DFT results

A copper vacancy (V_Cu) in AgCu2PS4 (#31) was studied in HSE06 hybrid DFT, where its transition level above valence band (0/-1) equals 0.11 eV and its transition level below conduction band (0/-1) equals 2.31 eV. Within r2SCAN with HSE06 band edges, a copper antisite on the mercury site (Cu_Hg) in Cu2HgSiS4 (#31) is found to have a transition level above valence band (0/-1) of 0.07 eV and a transition level below conduction band (0/-1) of 1.57 eV. A phosphorus vacancy (V_P) in ordered CdSnAs0.5P1.5 (#5) (Wyckoff 4c, x = 0.25, y = 0.26, z = 0.74) was studied in r2SCAN+rVV10 with HSE06 band edges (remark: further charges may be stable), where its transition level above valence band (0/-1) equals 0.72 eV and its transition level below conduction band (0/-1) equals 0.24 eV. An oxygen vacancy (V_O) in Sr2RhTaO6 (#87) (Wyckoff site 8h, x = 0.22, y = 0.29, z = 0) was studied in DD-RSH-CAM (remark: further charges may be stable), where its transition level above valence band (+2/+1) equals 1.24 eV, its transition level below conduction band (+2/+1) equals 2.98 eV, its transition level above valence band (+1/0) equals 2.38 eV and its transition level below conduction band (+1/0) equals 1.84 eV.